DFT results

At the DD-PBE0 on HSE06 geometries level, F at an interstitial site in bixbyite In2O3 (charge 0, spin 1/2, about C1 symmetry, nucleus: In with 6 O at 2.16 to 2.26 Å and 1 F at 2.17 Å, 2.17 Å from the atom with the most spin) (remark: the isotropic part lacks core polarization) shows an A_iso(¹¹⁵In) of -66.2 MHz and an anisotropic ¹¹⁵In hyperfine interaction constant b (A∥ = a + 2b) of -1.10 MHz.